- KO8OsP2 in R-3, No. 148: r²SCAN shifted to the HSE06 gap n(0) 1.89, high-frequency dielectric constant ε_∞ 3.58, optical constant n at 589 nm 2.02, birefringence Δn at long wavelengths 0.035, double refraction for 589 nm light 0.116, direct optical absorption onset E_onset at 1 μm⁻¹ 2.40 eV
- CuMg4Pd in I422, No. 97: r²SCAN shortest Pd–Cu distance 2.69 Å, shortest Mg–Pd distance 2.72 Å
- La2PdSn6 in Amm2, No. 38: r²SCAN 5d-projected local density of states at the Fermi level per eV per lanthanum atom 0.40, 4f-projected local density of states at the Fermi level per eV per lanthanum atom 0.064, 4d-projected local density of states at the Fermi level per eV per palladium atom 0.11, 5s-projected local density of states at the Fermi level per eV per tin atom 0.030, 5p-projected local density of states at the Fermi level per eV per tin atom 0.20
- CuPdPtRh in P4mm, No. 99: r²SCAN modulus of the Rh atomic spin moment with SO coupling 1.10 Bohr magnetons, modulus of the Pd atomic spin moment with SO coupling 0.35 Bohr magnetons, modulus of the Pt atomic spin moment with SO coupling 0.33 Bohr magnetons, net spin moment μ_S from a spin-orbit calculation 1.77 μB per formula unit
- Mg14NiAlO16 in P4/mmm: r²SCAN+U hull distance 90 meV/atom, ρ 3.81 g/cm3
- Pd7Zn3 in C2/m: r²SCAN electronic DOS at the Fermi energy 0.40 per eV per atom
- C14H18Br2I2N2 in P-1: r²SCAN+rVV10 elastic constant C11 14.9 GPa, elastic constant C12 7.5 GPa, elastic constant C13 4.1 GPa, elastic constant C22 20.2 GPa, elastic constant C23 6.8 GPa, elastic constant C33 34.8 GPa
- CrIr5Mo2 in Amm2, No. 38: r²SCAN 4d-projected local density of states at the Fermi level per eV per molybdenum atom 0.71, 3d-projected local density of states at the Fermi level per eV per chromium atom 0.76, 5d-projected local density of states at the Fermi level per eV per iridium atom 0.47